Computed values

* Ag8Au2Ga [C2/m]: DFT-r2SCAN imaginary part of the interband dielectric function at 3 eV 3.9, imaginary part of the interband dielectric function at 5 eV 4.0
* Hf2CoZn [P4/mmm]: DFT-r2SCAN imaginary part of the interband dielectric function at 0.5 eV 31, imaginary part of the interband dielectric function at 0.75 eV 34, imaginary part of the interband dielectric function at 1 eV 30, imaginary part of the interband dielectric function at 1.25 eV 22, imaginary part of the interband dielectric function at 1.5 eV 21, imaginary part of the interband dielectric function at 2 eV 23
* D019 SnFe₃: DFT-r2SCAN imaginary part of the interband dielectric function at 3 eV 12, imaginary part of the interband dielectric function at 5 eV 7.2
* lanthanum rhodium indium arsenide (La₂Rh₃InAs₄) [P4̄m2]: DFT-r2SCAN imaginary part of the interband dielectric function at 3 eV 14, imaginary part of the interband dielectric function at 5 eV 8.8
* WPd₉Zn₂ intermetallic [P4/mmm]: DFT-r2SCAN imaginary part of the interband dielectric function at 3 eV 18, imaginary part of the interband dielectric function at 5 eV 5.9
* Fe₃Co₂Ni₃ intermetallic [Immm]: DFT-r2SCAN imaginary part of the interband dielectric function at 0.5 eV 51, imaginary part of the interband dielectric function at 0.75 eV 31, imaginary part of the interband dielectric function at 1 eV 23, imaginary part of the interband dielectric function at 1.25 eV 22, imaginary part of the interband dielectric function at 1.5 eV 25, imaginary part of the interband dielectric function at 2 eV 24
* HgCdTeS [R3m]: r²SCAN+rVV10 imaginary part of the interband dielectric function at 3 eV 6.8, imaginary part of the interband dielectric function at 5 eV 7.3
* CsAuGa2 [Cmcm]: DFT-r2SCAN imaginary part of the interband dielectric function at 3 eV 11, imaginary part of the interband dielectric function at 5 eV 3.8
* nickel tin phosphide (Ni₇SnP₂) [I4/mmm]: DFT-r2SCAN imaginary part of the interband dielectric function at 0.5 eV 56, imaginary part of the interband dielectric function at 0.75 eV 52, imaginary part of the interband dielectric function at 1 eV 37, imaginary part of the interband dielectric function at 1.25 eV 31, imaginary part of the interband dielectric function at 1.5 eV 24, imaginary part of the interband dielectric function at 2 eV 16
* LaNiB4 [I4/mmm]: DFT-r2SCAN imaginary part of the interband dielectric function at 0.5 eV 50, imaginary part of the interband dielectric function at 0.75 eV 25, imaginary part of the interband dielectric function at 1 eV 25, imaginary part of the interband dielectric function at 1.25 eV 26, imaginary part of the interband dielectric function at 1.5 eV 23, imaginary part of the interband dielectric function at 2 eV 14
* Ca₃Pd₄Bi₈ intermetallic [Pbam]: r²SCAN+rVV10 imaginary part of the interband dielectric function at 3 eV 10, imaginary part of the interband dielectric function at 5 eV 7.9
* ZrNiAl₂ intermetallic [Cmcm]: DFT-r2SCAN imaginary part of the interband dielectric function at 3 eV 13, imaginary part of the interband dielectric function at 5 eV 11
* lanthanum aluminum silicide (La₂AlSi₃) [Imm2]: DFT-r2SCAN imaginary part of the interband dielectric function at 3 eV 15, imaginary part of the interband dielectric function at 5 eV 8.2
* manganese gold sulfide (Mn₅AuS₈) [F4̄3m]: DFT-r2SCAN imaginary part of the interband dielectric function at 3 eV 9.7, imaginary part of the interband dielectric function at 5 eV 6.2
* AlInCu₂Pd₂Zr₂ [P4̄m2]: DFT-r2SCAN imaginary part of the interband dielectric function at 0.5 eV 16, imaginary part of the interband dielectric function at 0.75 eV 29, imaginary part of the interband dielectric function at 1 eV 34, imaginary part of the interband dielectric function at 1.25 eV 29, imaginary part of the interband dielectric function at 1.5 eV 23, imaginary part of the interband dielectric function at 2 eV 12
* Ti₄MoCu intermetallic [P4/mmm]: DFT-r2SCAN imaginary part of the interband dielectric function at 0.5 eV 77, imaginary part of the interband dielectric function at 0.75 eV 44, imaginary part of the interband dielectric function at 1 eV 33, imaginary part of the interband dielectric function at 1.25 eV 35, imaginary part of the interband dielectric function at 1.5 eV 31, imaginary part of the interband dielectric function at 2 eV 24
* ScCo₂Al intermetallic [P4/mmm]: DFT-r2SCAN imaginary part of the interband dielectric function at 0.5 eV 22, imaginary part of the interband dielectric function at 0.75 eV 23, imaginary part of the interband dielectric function at 1 eV 17, imaginary part of the interband dielectric function at 1.25 eV 15, imaginary part of the interband dielectric function at 1.5 eV 16, imaginary part of the interband dielectric function at 2 eV 23
* In₃CuAs₂Se₂ [P4̄m2]: r²SCAN+rVV10 imaginary part of the interband dielectric function at 3 eV 7.6, imaginary part of the interband dielectric function at 5 eV 13
* lanthanum copper silver germanide (La₂Cu₃AgGe₄) [P4̄m2]: DFT-r2SCAN imaginary part of the interband dielectric function at 3 eV 13, imaginary part of the interband dielectric function at 5 eV 7.2
* Rh₂SiSb [Pmc2₁]: DFT-r2SCAN imaginary part of the interband dielectric function at 0.5 eV 5.4, imaginary part of the interband dielectric function at 0.75 eV 7.0, imaginary part of the interband dielectric function at 1 eV 11, imaginary part of the interband dielectric function at 1.25 eV 13, imaginary part of the interband dielectric function at 1.5 eV 15, imaginary part of the interband dielectric function at 2 eV 19
* iridium indium sulfide (IrIn₄S₂) [C2/m]: r²SCAN+rVV10 imaginary part of the interband dielectric function at 3 eV 11, imaginary part of the interband dielectric function at 5 eV 9.8
* strontium zinc germanide (Sr₂ZnGe₂) [C2/m]: DFT-r2SCAN imaginary part of the interband dielectric function at 0.5 eV 12, imaginary part of the interband dielectric function at 0.75 eV 11, imaginary part of the interband dielectric function at 1 eV 9.8, imaginary part of the interband dielectric function at 1.25 eV 10, imaginary part of the interband dielectric function at 1.5 eV 15, imaginary part of the interband dielectric function at 2 eV 18
* yttrium magnesium titanium nitride (Y₂MgTiN) [P4/mmm]: DFT-r2SCAN imaginary part of the interband dielectric function at 0.5 eV 35, imaginary part of the interband dielectric function at 0.75 eV 21, imaginary part of the interband dielectric function at 1 eV 20, imaginary part of the interband dielectric function at 1.25 eV 18, imaginary part of the interband dielectric function at 1.5 eV 15, imaginary part of the interband dielectric function at 2 eV 15
* SmMgIn intermetallic [P6̄2m]: DFT-r2SCAN imaginary part of the interband dielectric function at 3 eV 12, imaginary part of the interband dielectric function at 5 eV 6.5
* CsCoOsP2 [I-4m2]: DFT-r2SCAN imaginary part of the interband dielectric function at 0.5 eV 5.0, imaginary part of the interband dielectric function at 0.75 eV 4.1, imaginary part of the interband dielectric function at 1 eV 5.1, imaginary part of the interband dielectric function at 1.25 eV 7.2, imaginary part of the interband dielectric function at 1.5 eV 8.9, imaginary part of the interband dielectric function at 2 eV 13
* Y5CoAg2 [Pbam]: DFT-r2SCAN imaginary part of the interband dielectric function at 3 eV 8.2, imaginary part of the interband dielectric function at 5 eV 4.0
* lanthanum platinum zinc germanide (LaPtZnGe₂) [P4/nmm]: DFT-r2SCAN imaginary part of the interband dielectric function at 0.5 eV 52, imaginary part of the interband dielectric function at 0.75 eV 33, imaginary part of the interband dielectric function at 1 eV 18, imaginary part of the interband dielectric function at 1.25 eV 19, imaginary part of the interband dielectric function at 1.5 eV 20, imaginary part of the interband dielectric function at 2 eV 19
* La₂SnBi₄ intermetallic [I4/mmm]: r²SCAN+rVV10 imaginary part of the interband dielectric function at 3 eV 14, imaginary part of the interband dielectric function at 5 eV 6.1
* YNi3Al2 [P6/mmm]: DFT-r2SCAN imaginary part of the interband dielectric function at 0.5 eV 62, imaginary part of the interband dielectric function at 0.75 eV 42, imaginary part of the interband dielectric function at 1 eV 26, imaginary part of the interband dielectric function at 1.25 eV 19, imaginary part of the interband dielectric function at 1.5 eV 16, imaginary part of the interband dielectric function at 2 eV 8.5
* AgIn₇ intermetallic [Fm3̄m]: DFT-r2SCAN imaginary part of the interband dielectric function at 3 eV 4.3, imaginary part of the interband dielectric function at 5 eV 1.3
* CaAu₂In₃ intermetallic [Pmc2₁]: DFT-r2SCAN imaginary part of the interband dielectric function at 3 eV 11, imaginary part of the interband dielectric function at 5 eV 3.3
* Ca2AuSn [P4/mmm]: DFT-r2SCAN imaginary part of the interband dielectric function at 0.5 eV 43, imaginary part of the interband dielectric function at 0.75 eV 27, imaginary part of the interband dielectric function at 1 eV 13, imaginary part of the interband dielectric function at 1.25 eV 13, imaginary part of the interband dielectric function at 1.5 eV 12, imaginary part of the interband dielectric function at 2 eV 13